Simulation summary

Within SevenNet-l3i5 (machine-learned potential), Na2PbGeSe4 (Cm) is found to have a formation energy per atom of -0.70 eV/atom. monoclinic C2I4S2 (P2_1/c, No. 14) was studied in evGW0@r2SCAN, where its calculated minimum direct band gap equals 2.917 eV.